KYRuH6 (space group F-43m) | HSE06 (remark: doubtful) | directional harmonic mean hole mass ⟨1/m_h*⟩⁻¹ 5.946 m_e
ordered In0.2Ga0.8N (space group Imm2) | r²SCAN | cell volume per atom 12.2 A^3/atom
MoSiGe (space group P3212) | r²SCAN (remark: without LO-TO splitting) | highest Γ-point phonon frequency 356 cm-1
Ba3Ti2S7 (space group I4/mmm) | PBEsol | elastic modulus C33 115.7 GPa | elastic modulus C44 23.72 GPa | Poisson's ratio from the Hill-averaged bulk and shear moduli 0.299 | longitudinal sound velocity v_l (polycrystalline) 5.040 km s⁻¹ | transverse sound velocity v_t of the polycrystalline aggregate 2.696 km s⁻¹ | elastic Debye temperature θ_D 314.0 K
InAl2PAs2 (space group I-4m2), at 1 GPa | PBEsol | computed VBM–CBM gap 1.22 eV
CuAu (space group P-3m1) | PET-OMAD-S (machine-learned potential) | E_form 0.05 eV/atom; vs measured: CuAu (phase not stated): formation enthalpy = -4.46 kcal/mol (298.15 K)
CuMg2AlS4 (space group I-4) | r2SCAN+D4 | ε(0) 6.9
Ba2Sb2S5 (space group P21/c) | r2SCAN+D3(BJ) | computed smallest direct gap 1.817 eV
CaNi3ZnAl (space group P2/m), -0.5% uniaxial strain along [100] | r²SCAN | DOS near E_F (about ±0.2 eV) 0.536 states/eV per atom | strain energy E_s 0.165 meV/atom | uniaxial stress (tension positive) -0.707 GPa
CeIrGa3 (space group Fmm2) | r²SCAN | cell volume per atom 19.0 A^3/atom
TiV4W (space group F-43m) | TM | cell volume per atom 14.3 A^3/atom
Ge4PbC3 (space group P3m1) | GFN1-xTB (tight binding) | cell volume per atom 16.9 A^3/atom